slab model of the orthorhombic Pca21 HfO2 (101) surface (free-standing, 8 cation layers), spontaneous polarization along c, positive termination takes up 1 OH⁻ and negative termination 1 H⁺, both per 36 Å² by HSE06 on r2SCAN+rVV10 geometries (remark: not checked against measurements; the bare film is only metastable; sensitive to the arrangement of H) → change in ionisation energy from the bare film (from the bulk band edge, mean of both faces) -0.55 eV